First-principles data

[PBEsol] CaB2SiO6 (R-3) (remark: without LO-TO splitting): highest zone-center phonon = 1249 cm⁻¹
[BEEF-vdW] InAgAu2Cu (P3m1): computed band gap = 0.00 eV
[r2SCAN+rVV10] Al6AgCuNi4 (C2/m): density of states within about 0.4 eV of the Fermi level = 0.278 states/eV per atom
[r²SCAN] Ti3ZrSi4 (Pm): volume = 15.5 Å³ per atom
[HSE06] Al5P2As2Sb (R3m): formation energy = -0.56 eV per atom
[MN12-SX] HfRuAl2 (F-43m): computed band gap = 0.51 eV
[SCAN] RhTiAs (F-43m): hole mass (harmonic mean over directions) = 0.542 m_e
[PBEsol] Ba2O5I (C2): density of states within about 0.2 eV of the Fermi level = 0.473 states/eV per atom
[MACE-MPA-0 (machine-learned potential)] Pd4NiCoFe2P4 (I-42m), [100]–[001] shear strain: +2.25%: lowest optical phonon at the zone centre (negative if imaginary) = 65.82 cm⁻¹
[optPBE-vdW] Ti3Ge (Pm-3m) (remark: doubtful): mean Fermi velocity = 2.091 10⁵ m/s
[r2SCAN+D3(BJ)] Ti3ZrF8 (R3m): volume = 12.0 Å³ per atom
[HISS] Ga3NiRu2Zr3 (P-62m): volume = 16.2 Å³ per atom
[PBEsol] GaPd2La (R-3m): formation energy = -0.82 eV per atom
[SevenNet-l3i5 (machine-learned potential)] Sn5Se7 (C2/m): bulk modulus = 22 GPa
[HSE06] HfCuAl (P-6m2): volume = 16.6 Å³ per atom
[PET-OMAD-S (machine-learned potential)] AuTi7 (P4/mmm) (remark: doubtful: it relaxed to a cell whose proportions differ from the given one's by over 8%; without LO-TO splitting): highest zone-center phonon = 250 cm⁻¹